DFT results

Compound & Case & Functional & Remark & Reactive adsorption energy from the gas (negative if exothermic) [eV] \\
\hline
Ti(OMe)4 adsorbed on Si(100)-(2×1), with one OH and one H on each dimer, and every OH on the same side of the row & coverage 0.85 per nm², reacted: TiC4H13O5 (with OH from the surface, on Si) & ωB97M-V//r²SCAN+rVV10 & not checked against measurements; counts from the monomer, though the vapour can be largely dimers; other products may be lower & -1.18 \\
Sn(NMe2)4 adsorbed on α-cristobalite SiO2(101) with 4.9 Si-CH3 per nm² & coverage 0.61 per nm², reacted: split into SnC7H21N3 (with CH3 from the surface, unbound) and C2H6N (on Si), 1 Sn-N bond opened & RPBE-D3//r²SCAN+rVV10 & not checked against measurements; other products may be lower & -1.51 \\